Simulation summary

Li2CaGeO4 (space group I-42m)
functional: MPB, on r2SCAN with the gap of HSE06
shortest wavelength at which a waveguide's dispersion is anomalous: 631 nm